1. H$_{2}$O* → OH* + H* on Rh(111) already carrying 7.9 × 10¹⁴ O adatoms/cm², periodic surface cell of 1.01 square nanometres: optB88-vdW//rev-vdW-DF2 (remark: the same calculation in rev-vdW-DF2 missed its lab check on clean surfaces' barriers; the layer rearranges into a higher form than its reference, and a lower one may exist; the barrier may be too high, as the path starts above the reactants' lowest state; the search may have missed a lower arrangement of the layer) activation barrier from the adsorbed reactant 2.11 eV, reverse activation barrier from the separately adsorbed products 1.04 eV
2. reaction MoCp(CO)2(NO)* → MoCp(CO)(NO)* + CO* on Mo(321): optB88-vdW//rev-vdW-DF2 (remark: the same calculation in rev-vdW-DF2 missed its lab check; the barrier may be too low, as DFT didn't follow the whole path; it probably has a faster way to split) activation barrier from the adsorbed reactant 0.49 eV, energy of the transition state relative to the gas-phase reactant -5.58 eV
3. CH(ads) → C(ads) + H(ads) on Ru(0001): r²SCAN+rVV10//rev-vdW-DF2 (remark: the same calculation in rev-vdW-DF2 missed its lab check) activation barrier from the adsorbed reactant 0.82 eV
4. the reaction Pt(CH3)2(CO)2* → Pt(CH3)(CO)2* + CH3* on Si-terminated PtSi(011) (axes b < a < c): optB88-vdW//rev-vdW-DF2 (remark: the same calculation in rev-vdW-DF2 missed its lab check; it probably has a faster way to split) activation barrier from the adsorbed reactant 0.35 eV, energy of the transition state relative to the gas-phase reactant -1.09 eV
5. COH(ads) → CO(ads) + H(ads) on the Ir(211) surface: RPBE//rev-vdW-DF2 activation barrier from the adsorbed reactant 0.61 eV
6. decomposition of Ti(CH$_{3}$)Cl* into TiCl* + CH$_{3}$* on the Si-terminated (021) facet of TiSi$_{2}$ in the C49 structure (cell axes a < c < b): RPBE//rev-vdW-DF2 (remark: the barrier may be too low, as DFT didn't follow the whole path) activation barrier from the adsorbed reactant 0.05 eV
7. the reaction Br2* → 2 Br* on Si-terminated tetragonal MoSi2(112): rev-vdW-DF2 (remark: this method missed its lab check; the path may rise further; only an estimate, as no saddle converged) activation barrier from the adsorbed reactant 0.02 eV, energy of the transition state relative to the gas-phase reactant -1.42 eV